| Crystal | Space group | Case | Method | ρλ along the c-axis [10⁻¹⁶ Ω m²] |
|---|---|---|---|---|
| Ti-Pt-Cu-In compound Ti₂PtCuIn₂ | P-6m2 | - | r²SCAN | 5.256 |
| Y-Au-Ga compound YAu₂Ga₂ | I4/mmm | - | r²SCAN | 16.29 |
| HfTaSi₂P₂ | P4mm | - | r²SCAN | 57.98 |
| Ni-In compound Ni₂In₃ | P-3m1 | - | PBEsol | 18.73 |
| AuSbSn | P4/nmm | - | PBEsol | 13.48 |
| Ta4GaSi | I422 | on the lattice of Zr4GaSi | PBEsol | 10.13 |
| Ta-Pt-In compound Ta₂Pt₂In | I4/mmm | - | r²SCAN | 31.90 |
| MgAg2Sn | P4/mmm | - | r²SCAN | 9.992 |
| La₂Al₂S (lanthanum aluminum sulfide) | R-3m | - | r²SCAN | 30.02 |
| Sr-Mg-Zn-Al compound SrMgZn₂Al₂ | P-3m1 | - | PBEsol | 16.93 |
| Ti₄CoP (titanium cobalt phosphide) | I422 | - | r²SCAN | 12.29 |
| Ca-Au-Sn compound Ca₃AuSn₂ | P4/mmm | - | r²SCAN | 37.37 |
| YCu3P | P4mm | - | r²SCAN | 17.38 |
| eta-Ti₃N₂ | R-3m | - | r²SCAN | 16.14 |
| Ta-Co compound Ta₂Co | I4/mcm | - | PBEsol | 12.53 |
| Hf-Al compound Hf₂Al | P6₃/mmc | - | r²SCAN | 11.12 |
| Sr-Ca-Au compound Sr₂CaAu | P4mm | - | r²SCAN | 21.63 |
| BaNiSn3 | I4mm | on the lattice of SrNiSn3 | r²SCAN | 26.44 |
| Sr-Ca-Cd compound SrCa₂Cd | P4mm | - | r²SCAN | 16.90 |
| PtNiSi (platinum nickel silicide) | P4₂/mmc | - | PBEsol | 6.595 |
| ZrTi3Ge2 | I4mm | - | r²SCAN | 13.86 |
| Rh3Al2In | P4/mmm | - | r²SCAN | 11.84 |
| TiMo2CN2 | I4mm | - | r²SCAN | 69.39 |
| CaAgGaAl2 | I4mm | - | r²SCAN | 14.74 |